ottemannite Sn2S3 (Pnma), interstitial H; the study of a defect (r2SCAN+rVV10, against HSE06's band edges); defect formation energy (DFE) with EF at the center of the band gap, under defect-favoring growth conditions: 1.07 eV
SiSBr2 (C2/c), Al_Si center; the study of a defect (r2SCAN+rVV10, against HSE06's band edges, with one trapped carrier's self-interaction removed); defect formation energy (DFE) with EF at the center of the band gap, under defect-favoring growth conditions: 0.17 eV
Sr3AsI3 (I4132), Rb on Sr's site; the study of a defect (r2SCAN, against HSE06's band edges, with one trapped carrier's self-interaction removed); defect formation energy (DFE) with EF at the center of the band gap, under defect-favoring growth conditions: 1.10 eV
Mg3CdS4 (P-43m), N on S's site; the study of a defect (r2SCAN, against HSE06's band edges); defect formation energy (DFE) with EF at the center of the band gap, under defect-favoring growth conditions: 2.61 eV
GaAsSe (P3m1), H_i center; the study of a defect (r2SCAN+rVV10, against HSE06's band edges); defect formation energy (DFE) with EF at the center of the band gap, under defect-favoring growth conditions: 1.36 eV
Ca3SnO (R-3m), H_i center; the study of a defect (r2SCAN, against HSE06's band edges); defect formation energy (DFE) with EF at the center of the band gap, under defect-favoring growth conditions: 0.65 eV
NdTaO4 (P21/c), Va_O center; the study of a defect (r2SCAN, against HSE06's band edges); defect formation energy (DFE) with EF at the center of the band gap, under defect-favoring growth conditions: -1.24 eV
ZnUO4 (Pbcn), Li_Zn center; the study of a defect (r2SCAN, against HSE06's band edges); defect formation energy (DFE) with EF at the center of the band gap, under defect-favoring growth conditions: 0.44 eV
CaLaHgAuO4 (P2/m), Na on Ca's site; the study of a defect (r2SCAN, against HSE06's band edges, with one trapped carrier's self-interaction removed); defect formation energy (DFE) with EF at the center of the band gap, under defect-favoring growth conditions: 0.28 eV
Ca5O4S (R-3m), N on O's site; the study of a defect (r2SCAN, against HSE06's band edges, with one trapped carrier's self-interaction removed); defect formation energy (DFE) with EF at the center of the band gap, under defect-favoring growth conditions: -0.25 eV
Al5As3S3 (Pna21), Ge_As center; the study of a defect (r2SCAN+rVV10, against HSE06's band edges, with one trapped carrier's self-interaction removed); defect formation energy (DFE) with EF at the center of the band gap, under defect-favoring growth conditions: 0.84 eV
Cs3VS4 (Pnma), P_S center; the study of a defect (r2SCAN, against HSE06's band edges, with one trapped carrier's self-interaction removed); defect formation energy (DFE) with EF at the center of the band gap, under defect-favoring growth conditions: 1.07 eV
Hg3IrBr9 (P-3), Va_Hg center; the study of a defect (r2SCAN+rVV10, against HSE06's band edges); defect formation energy (DFE) with EF at the center of the band gap, under defect-favoring growth conditions: 0.93 eV
In2AlAs3 (Cmc21), H_i center; the study of a defect (r2SCAN+rVV10, against HSE06's band edges); defect formation energy (DFE) with EF at the center of the band gap, under defect-favoring growth conditions: 1.81 eV
CuBe2GaTe4 (I-4), H_i center; the study of a defect (r2SCAN, against HSE06's band edges); defect formation energy (DFE) with EF at the center of the band gap, under defect-favoring growth conditions: 2.08 eV
CsSbO2 (C2/c), Ge_Sb center; the study of a defect (r2SCAN+rVV10, against HSE06's band edges, with one trapped carrier's self-interaction removed); defect formation energy (DFE) with EF at the center of the band gap, under defect-favoring growth conditions: 1.26 eV